thermal ALD of NiSi on Ni/Si-terminated NiSi(010) (axes b < a < c) from Ni(PF3)4, then SiH4, doses: 10 Pa for 2 s then 100 Pa for 10 s, with 5 s purges
functional: a mean-field microkinetic model on rev-vdW-DF2 (worse than guessing on published processes)
remark: this model missed its lab check; no growth of NiSi; that may be false, as this functional puts deposition too far uphill
net Ni GPC at 100 °C: 0.00 atoms/nm²
net Si GPC at 100 °C: 0.00 atoms/nm²
net Ni GPC at 200 °C: 0.00 atoms/nm²
net Si GPC at 200 °C: 0.00 atoms/nm²
net Ni GPC at 300 °C: 0.00 atoms/nm²
net Si GPC at 300 °C: 0.00 atoms/nm²